First-principles data

## trigonal KLiCd2Bi2 [P-3m1, No. 164], temperature: 300, doping: 20
a relaxation time of 10 fs in r2SCAN with spin-orbit coupling results
peak power factor with holes at 300 K for 10 fs: 19.7 μW/(cm K²)